DFT results

r2SCAN meta-GGA run on TiMnRuGa intermetallic (F4̄3m, #216) finished: DOS at the Fermi level = 0.45 per eV per atom
r2SCAN meta-GGA run on YRh₂Au intermetallic (P4/mmm, #123) finished: DOS at the Fermi level = 0.77 per eV per atom